Computed values

A Ra atom occupying a K lattice site (Ra(K)) in B1 Be2 F2 K1 O3 (R32, no. 155) (1 in 4) was studied in PET-MAD-S 1.6 (machine-learned potential), where its substitution energy equals -1.0 eV.